{"compound": "FeRh", "system": "(110) film, about 10 Å thick, with Mn for the outermost Fe", "method": "DFT (PBE)", "DOS near E_F (about ±0.2 eV) [states/eV per atom]": 0.968, "spin polarization near the Fermi level [%]": -25.72, "maximum local spin moment [Bohr magnetons]": 3.768}
{"compound": "HfTaSi2", "space_group": "R-3m", "method": "DFT (PBEsol)", "DOS near E_F (about ±0.2 eV) [states/eV per atom]": 0.542, "Fermi velocity averaged over the Fermi surface [10⁵ m/s]": 4.745}
{"compound": "NbSTe", "space_group": "R3m", "system": "ultrathin sheet, 2-layer stack", "method": "PBE+D3(BJ)", "remark": "doubtful: the k-mesh, or the interpolation on it, may be too coarse", "DOS near E_F (about ±0.2 eV) [states/eV per atom]": 1.084}
{"compound": "Ti2Te2P", "space_group": "R-3m", "system": "ultrathin sheet, 3-layer stack", "method": "DFT-LDA", "DOS near E_F (about ±0.2 eV) [states/eV per atom]": 0.485}
{"compound": "TiIrSi2", "space_group": "Pmn2_1", "system": "(100) slab, 3.9 Å thick film", "method": "PW91", "DOS near E_F (about ±0.2 eV) [states/eV per atom]": 0.962}
{"compound": "BaSi", "space_group": "Cmcm", "system": "(100) surface, 9.9 Å film", "method": "r2SCAN+SOC", "DOS near E_F (about ±0.2 eV) [states/eV per atom]": 0.626}
{"compound": "CoNiGe2Si2", "space_group": "R3m", "system": "(11-20) slab, 7.8 Å thick film", "method": "DFT (PBEsol)", "DOS near E_F (about ±0.2 eV) [states/eV per atom]": 0.423}
{"compound": "TaNbW2O8", "space_group": "Cmm2", "system": "(010) slab, 7.0 Å thick film", "method": "DFT (PBEsol)", "DOS near E_F (about ±0.2 eV) [states/eV per atom]": 0.490}
{"compound": "TiNiSi2", "space_group": "Pmmn", "system": "(001) slab, 14.5 Å thick film", "method": "DFT (PBEsol)", "DOS near E_F (about ±0.2 eV) [states/eV per atom]": 0.596}
{"compound": "WC-type vanadium nitride", "space_group": "P-6m2", "system": "(11-20) slab, 6.8 Å thick film", "method": "DFT (PBEsol)", "DOS near E_F (about ±0.2 eV) [states/eV per atom]": 0.669}
{"compound": "Ni2MgSn", "space_group": "Fm-3m", "method": "DFT (PBEsol)", "DOS near E_F (about ±0.2 eV) [states/eV per atom]": 0.492, "Fermi velocity averaged over the Fermi surface [10⁵ m/s]": 6.572}
{"compound": "Fe2Co", "space_group": "Fmmm", "system": "(010) slab, 9.9 Å thick film", "method": "DFT (PBEsol)", "remark": "doubtful", "DOS near E_F (about ±0.2 eV) [states/eV per atom]": 0.864}
{"compound": "FeB-type HfSi", "space_group": "Pnma", "system": "(100) surface, 13.8 Å film", "method": "r2SCAN+rVV10", "DOS near E_F (about ±0.2 eV) [states/eV per atom]": 0.426}
{"compound": "Sn4As3", "space_group": "R-3m", "system": "(10-11) surface, 3.5 Å film", "method": "PBE+D3(BJ)", "remark": "doubtful", "DOS near E_F (about ±0.2 eV) [states/eV per atom]": 0.352}
{"compound": "CoNiSi4", "space_group": "Pmmn", "system": "(100) slab, 3.8 Å thick film", "method": "DFT-LDA", "DOS near E_F (about ±0.2 eV) [states/eV per atom]": 0.439}
{"compound": "Ag (silver)", "space_group": "Fm-3m", "system": "(001) slab, 8.1 Å thick film", "method": "DFT (PBE)", "DOS near E_F (about ±0.2 eV) [states/eV per atom]": 0.284}
{"compound": "TiAg", "space_group": "P4/nmm", "system": "(110) slab, 6.0 Å thick film", "method": "DFT-LDA", "DOS near E_F (about ±0.2 eV) [states/eV per atom]": 1.213}
{"compound": "Au2Ag", "system": "(0001) film, about 14 Å thick ({111} on the underlying cubic axes), with Pd for the outermost Au", "method": "r2SCAN meta-GGA", "DOS near E_F (about ±0.2 eV) [states/eV per atom]": 0.422}
{"compound": "AgCu2Al3", "space_group": "C2", "system": "(100) slab, 6.8 Å thick film", "method": "r2SCAN meta-GGA", "remark": "doubtful", "DOS near E_F (about ±0.2 eV) [states/eV per atom]": 0.348}
{"compound": "WTiO4", "space_group": "Pmma", "system": "(100) surface, 7.9 Å film", "method": "r2SCAN meta-GGA", "DOS near E_F (about ±0.2 eV) [states/eV per atom]": 0.163}
{"compound": "IrO2 (iridium oxide)", "system": "thin film exposing the (100) face, ≈11 Å thick, O → S substitution at the outermost O sites", "method": "DFT (PBE)", "DOS near E_F (about ±0.2 eV) [states/eV per atom]": 0.624}
{"compound": "NbMo5", "space_group": "Cmmm", "system": "(010) slab, 6.7 Å thick film", "method": "DFT (PBE)", "DOS near E_F (about ±0.2 eV) [states/eV per atom]": 0.964}
{"compound": "NbWMo", "space_group": "P3m1", "system": "(11-20) slab, 9.0 Å thick film", "method": "DFT (PBEsol)", "DOS near E_F (about ±0.2 eV) [states/eV per atom]": 0.723}
{"compound": "TaC (tantalum carbide)", "system": "thin film exposing the (110) face, thickness ≈ 9 Å", "method": "DFT (PBE)", "DOS near E_F (about ±0.2 eV) [states/eV per atom]": 0.365}
{"compound": "TiS2 (titanium disulfide)", "space_group": "P-3m1", "system": "ultrathin sheet, thickness 1 layer", "method": "DFT (PBEsol)", "remark": "doubtful", "DOS near E_F (about ±0.2 eV) [states/eV per atom]": 0.165}
{"compound": "rhombohedral nickel subsulfide", "method": "r2SCAN meta-GGA", "DOS near E_F (about ±0.2 eV) [states/eV per atom]": 0.387}
{"compound": "hexagonal diplatinum silicide", "system": "(10-10) slab, 22.5 Å thick film", "method": "DFT (PBEsol)", "DOS near E_F (about ±0.2 eV) [states/eV per atom]": 0.233}
{"compound": "Co3Cu3Al2", "space_group": "R-3m", "system": "(10-10) slab, 5.8 Å thick film", "method": "DFT (PBE)", "DOS near E_F (about ±0.2 eV) [states/eV per atom]": 0.883, "spin polarization near the Fermi level [%]": -54.99, "maximum local spin moment [Bohr magnetons]": 1.479}
{"compound": "LaNi2B2C", "space_group": "I4/mmm", "system": "(100) surface, 3.8 Å film", "method": "DFT (PBEsol)", "DOS near E_F (about ±0.2 eV) [states/eV per atom]": 0.593}
{"compound": "hexagonal close-packed lead", "method": "r2SCAN meta-GGA", "DOS near E_F (about ±0.2 eV) [states/eV per atom]": 0.551, "Fermi velocity averaged over the Fermi surface [10⁵ m/s]": 10.95}
{"compound": "SnMoS4", "space_group": "Cm", "system": "sheet, 2 layers", "method": "optB86b-vdW", "DOS near E_F (about ±0.2 eV) [states/eV per atom]": 0.342}
{"compound": "MoNi", "space_group": "P4/mmm", "method": "vdW-DF-cx", "DOS near E_F (about ±0.2 eV) [states/eV per atom]": 1.112, "Fermi velocity averaged over the Fermi surface [10⁵ m/s]": 3.780}